First-principles data

non-crystalline InGaZnO4 formed by cooling at 270 kelvin per picosecond, O atom (neighbours Ga at 1.86 Å (which has 4 O), Zn at 2.06 Å (5 O), Zn at 2.13 Å (4 O), Zn at 2.15 Å (4 O); 2.4 Å from the defect) at interstitial H (charge 0; as H on metal; nearest metals Zn at 1.7 Å, Zn at 1.7 Å, Zn at 2.6 Å, Zn at 2.7 Å and Zn at 3.0 Å) by r²SCAN (remark: a learned potential made the glass; this form is never the stable one in HSE06) -> integrated s spin density within the atom's PAW sphere 0.004 electrons, atomic p spin population (PAW sphere) 0.077 electrons